Simulation summary

BEEF-vdW on rev-vdW-DF2 geometries gives an ordered monolayer of the thiol C18H38S (R-SH → RS* + ½ H2, R = octadecyl) on bare CoSi2(111), ending in a Si-Co-Si trilayer (areal density 3.28 nm⁻², 2-molecule supercell) (remark: this kind of calculation missed its lab check; such changes were mostly too negative) a WF shift vs. uncoated substrate of -1.54 eV.
HSE06-D3(BJ) on r2SCAN+rVV10 geometries predicts that 1L CdCl2 on 1L HfSe2 in parallel orientation with AbC BcA registry (site order bottom to top, uppercase = anion, coherently strained layers) (remark: not checked against measurements; sensitive to the layer spacing, which this method didn't relax) has a relative energy with respect to AbC AbC stacking of 11.76 meV per unit cell.
rev-vdW-DF2//r2SCAN+rVV10 gives the reaction Hf(NH2)2* + F* + NH3(g) → Hf(NH2)3* + HF(g) at a top Hf atom (originally bonded to 6 F) on HfF4(100) (surface area of 1.52 nm² per cell) (remark: not checked against measurements) a reaction energy of the ligand's uptake of 0.88 eV.
HSE gives the Lu(Hf) defect in monoclinic HfO2 (P21/c) (charge 0, spin 1/2, about C1 symmetry, nucleus: Lu with 7 O at 2.14 to 2.33 Å, part of the defect, 2.25 Å from the atom with the most spin) (remark: a lower, rearranged state exists) a ∫(ρ↑ − ρ↓) dV over the atom's Voronoi cell of -0.002 electrons, a spin-up minus spin-down s occupation in the atom's PAW sphere of -0.001 electrons, a p-orbital spin population in the atom's PAW sphere of -0.001 electrons, a d-projected spin magnetization within the atom's PAW sphere of -0.006 electrons and an atomic f spin population ρ_f (PAW sphere) of 0.004 electrons.
HISS gives the O(Sb) defect in GaSb (total spin moment of 0 μB in the +1 charge state and 1 μB in the 0 charge state) (remark: one charge is never the lowest (negative U); such values missed their lab check) a vertical emission energy for radiative electron capture at charge state +1 of 0.19 eV, an E_opt (vertical), electron photoionization to the conduction band from charge 0 of 0.83 eV, a vertical emission energy for radiative hole capture at charge state 0 of 0.25 eV and a Franck-Condon photoionization energy for hole release from charge +1 of 0.89 eV.
r2SCAN with HSE06 band edges gives Se on F's site in alpha-AlF3 (R-3c) (remark: the carriers may be the host's own; a charge may not be stable; this method missed its lab check) an upper limit of the stable charge-state range of 5 e.
ωB97X-D3(BJ) gives gaseous WOCl4(thf)⁺ (doublet, cation of: tetrachlorooxo(tetrahydrofuran)tungsten) a Hirshfeld ρ_s of the terminal O at the central W of 0.00, a least positive Hirshfeld spin population of any chlorine atom of 0.00, a max. Hirshfeld spin on any one Cl atom of 0.60 and a Hirshfeld spin population on the tetrahydrofuran ligand of 0.00.
RPBE at r2SCAN's lattice predicts that Mg on Sc's site next to N on O's site in cubic Sc2O3 (Ia-3) (charge 0, C1 symmetry, local vibrational mode: the only one) (remark: its lab check passed, but had no case like this) has a harmonic vibrational frequency of 754 cm-1.
r2SCAN+rVV10 predicts that CoCp(CO)2 adsorbed on α-cristobalite SiO2(101) with 4.9 F per nm² (molecular adsorbate, areal density 0.61 nm⁻²) has a Bader charge on the adsorbate (net, positive for electron loss) of 0.02 e and an adsorption-induced vacuum level shift of -0.52 eV.
GGA-PBEsol gives the band of the C-C stretch of CH3 bonded to C (mixed with the bend of CH bonded to two C and O; rock of CH3 bonded to C; the higher in wavenumber of 2 such; one mode per cell) at the reacting site after the step AlMe2(OiPr) → AlMe(OiPr)* + Me* on bare (110)-oriented Mo (in-plane cell area of 1.1 nm²) (remark: such values missed their lab check in r2SCAN+rVV10; the product may have lower forms) a harmonic frequency of 1109 cm-1.
rev-vdW-DF2//r2SCAN+rVV10 gives the etch step F2(g) → F (on a further Si and a further Ge) + F (on a further Si), with the surface's Si-Ge parted (the first reaction of F2 near the Si-Ge dimer bond of (*GeF)(*Si)2SiF) on (100) surface of Si0.5Ge0.5 in the 2×1 reconstruction with one F at each end of every dimer (near the site: one Ge that starts bonded to F at 1.75, Si at 2.40, Si at 2.47 and Ge at 2.44 Å, 1.22 nm² cell) (remark: not checked against measurements; one random arrangement of the alloy) a pre-reaction adsorption energy (negative = favorable) of -0.16 eV and a reaction energy ΔE_r (product relative to isolated reactants) of -5.40 eV.
HSE gives the Zr(Al)–N(i) complex in AlN (lowest-energy configuration for each charge state) (remark: not checked against measurements) a relaxation volume at charge +1, Fermi level at the top of the valence band of 18.1 Å³, a charge-state +1 relaxation volume, Fermi level pinned to the conduction band edge of 25.1 Å³, a dE_f/dε_∥ ((001) biaxial strain, tension positive, charge state +1, E_F = E_VBM) of -385 meV/%, a dE_f/dε for uniaxial stress ∥ [100] (ε > 0 in tension, q = +1, E_F = E_VBM, min. over orientations) of -175 meV/% and a max ∂E_form/∂ε for [100] uniaxial stress, tension positive, maximum taken over orientations, charge state q = +1, ε_F = VBM of -70 meV/%.
RPBE on r2SCAN geometries predicts that vacancy-mediated migration of Mn in TiSi2 (Cmcm) (Ti-site substitution plus Ti vacancy, a < c < b cell convention) has a μ(Mn) at the transition state of 1.58 μB.
r2SCAN with HSE06 band edges gives the W(i) defect in Si2CN4 (Aea2) (W chemical potential of -1.76 eV relative to its elemental reference) (remark: a lower state may be missing; the host itself is unstable; the chemical potentials are unsure; not checked against measurements) a formation energy at the VBM for charge state +1 of 3.00 eV, a formation energy at the VBM for charge state 0 of 4.93 eV, a formation energy at the VBM for charge state -1 of 8.99 eV, a formation energy at the VBM for charge state -2 of 14.06 eV and a formation energy ΔE_f with the Fermi level at the center of the bandgap of 4.93 eV.
RPBE//rev-vdW-DF2 predicts that CH3CH(CH2)CH3 ligand loss, Al(CH3CH(CH2)CH3)3* → Al(CH3CH(CH2)CH3)2* + CH3CH(CH2)CH3*, on the Al-terminated RuAl(100) surface carrying 3.7 preadsorbed Cl atoms per nm² (in-plane cell area 1.61 nm²) (remark: the reactant is unbound in this method, so this means little) has a forward barrier E_a,fwd, referenced to the adsorbed reactant of 0.51 eV.
HSE06 ΔSCF on r2SCAN+rVV10 geometries predicts that a surface O atom (bonded to 3 Zr, and to Si of the adsorbate; 0.6 Å below the adsorbate-free surface's top heavy atom) beside intact adsorbed Si(nPr)Cl3 on hydroxylated monoclinic ZrO2 (-111) facet with 4.5 μ-OH groups per nm² (at a coverage of 0.75/nm²) (remark: its lab check passed, but had no case like this; partly dissociated, with a bond stretched by over 18%; at best metastable, as a reacted form is lower; a bond of the surface opens) has a BE(O 1s) relative to E_vac of the surface prior to adsorption (single-line experimental calibration) of 535.49 eV and an O 1s binding energy shift relative to the substrate peak of 0.86 eV.
LAK ΔSCF on r2SCAN geometries predicts that a hydroxyl's O at interstitial H (charge -1; with two electrons trapped on metals) in amorphous In-Zn oxide (In:Zn = 1:2) (remark: a learned potential made the glass; without the cell's charged background, about 0.2 eV higher per unit of positive charge; most sites may ionize in a larger cell; most sites include a lasting rearrangement of the glass; most sites are probably less stable than at charge +1) has an average O 1s binding energy shift of 29 sites with respect to the O average in the defect-free film of 1.43 eV, a XPS binding-energy shift of O 1s from the oxygen average in the defect-free film (lowest value among 29 sites) of 0.68 eV, a highest O 1s core-level shift among 29 sites, relative to the mean O 1s binding energy of the defect-free film of 2.20 eV, a ΔE_B(O 1s) averaged over the 5 sites with a first coordination shell of 2 In and 1 Zn, measured from the mean O value in the film without defects of 1.26 eV, a ΔE_B(O 1s) averaged over the 4 sites with a first coordination shell of 1 In and 1 Zn, measured from the mean O value in the film without defects of 1.21 eV and a ΔE_B(O 1s) averaged over the 8 sites with a first coordination shell of 1 In and 2 Zn, measured from the mean O value in the film without defects of 1.54 eV.
PBEsol on rescaled r2SCAN geometries predicts that a free-standing 1.14 nm thick (001) film of TaP (I41md) (8 atomic layers, unlike faces with the top one Ta-terminated, with 9 Cl atoms/nm² adsorbed in an ordered layer on the top face, 300 K, current along the more conductive in-plane <100> axis) (remark: not checked against measurements) has a ballistic-limit G/W (chemical potential shift Δμ = -0.2 eV) of 8.90 G₀/nm, a ballistic-limit G/W (chemical potential shift Δμ = -0.1 eV) of 8.33 G₀/nm, a ballistic-limit G/W (chemical potential shift Δμ = +0.1 eV) of 6.19 G₀/nm and a ballistic-limit G/W (chemical potential shift Δμ = +0.2 eV) of 4.58 G₀/nm.
PBEsol ΔSCF on r2SCAN+rVV10 geometries predicts that a surface O atom (bonded to 2 Zn, and to Zr of the adsorbate; 0.3 Å below the adsorbate-free surface's top heavy atom) beside the adsorbed product of the step O-H* + O-ZrCl3* → (O)2ZrCl2* + HCl (earlier: ZrCl4 binds at O-H and loses Cl as HCl) on a-InGaZnO4 (6.9 OH/nm²) (at a coverage of 0.86/nm²) (remark: its lab check passed, but had no case like this; one small patch, and a learned potential made the glass; the surface is metastable, as it has a lower form; the product may have lower forms) has a BE(O 1s) relative to E_vac of the surface prior to adsorption (single-line experimental calibration) of 534.83 eV and an O 1s binding energy shift relative to the substrate peak of 0.19 eV.
r2SCAN+rVV10 predicts that the band of the Si-H stretch of SiH bonded to three Si (one mode per cell) at the reacting site after the step BH3(g) → BH2* + H* (at neighbouring atoms of two dimers in one row (bare Si and bare Si)) on otherwise H-terminated Si(001)-2×1 (in-plane cell area of 2.4 nm²) (remark: the product may have lower forms) has a mean length of the bonds involved in the stretch of 1.487 Å and a longitudinal Cartesian force constant between the bonded atoms of 16.6 eV/Å².
r2SCAN on r2SCAN+rVV10 geometries gives a surface Ti atom (bonded to H and 5 N; 0.1 Å below the adsorbate-free surface's top heavy atom) beside reacted SiH3Cl (split into SiH3 (on N and Ti) and Cl (on Ti)) on clean TiN(100) (at a coverage of 0.86/nm²) (remark: other products may be lower) a Ti Bader charge (ground state) of 1.79 e and a Bader charge of Ti with the core hole (hole charge included) of 1.42 e.
RPBE ΔSCF on r2SCAN+rVV10 geometries gives a C atom (in C9H9O3Ru; bonded to 2 H, C and Ru; C-C 1.44 Å, C-Ru 2.21 Å) of the adsorbed product of the step Ru(dmbd)(CO)3 → C9H9O3Ru* + H* (Ru(dmbd)(CO)3 dissociates at a C-H bond of one of the diene's methyls; dmbd = 2,3-dimethylbutadiene) on Pt(111), with a quarter layer of O in fcc hollows (2×2) (coverage 0.94 per nm²) (remark: not checked against measurements; the program warned about the relaxation's electronic state; the product may have lower forms) a core-level C 1s binding-energy shift (relative to C bonded to 2 H, C and Ru in gaseous Ru(dmbd)(CO)3, after adding the adsorbate-free surface's work function) of -0.95 eV.
optB88-vdW//rev-vdW-DF2 gives the surface step SiH3CH3(ads) → CH3(ads) + SiH3(ads) on Co/Si-terminated CoSi(100) with a preadsorbed CO coverage of 3.4 nm⁻² (in-plane cell area 1.17 nm²) (remark: the same calculation in rev-vdW-DF2 missed its lab check on clean surfaces' barriers) a forward barrier E_a,fwd, referenced to the adsorbed reactant of 1.08 eV, an activation energy of the reverse reaction from the separately adsorbed products of 1.16 eV and a transition-state energy relative to the gas-phase reactant of -0.25 eV.
RPBE-D3(0) on r2SCAN+rVV10 geometries gives one C atom on freestanding graphene with an SW defect (remark: barely checked against measurements; bonds of the sheet break open; new bonds form within the sheet) a ΔE vs a pristine-sheet adatom (deepest site) of -4.71 eV.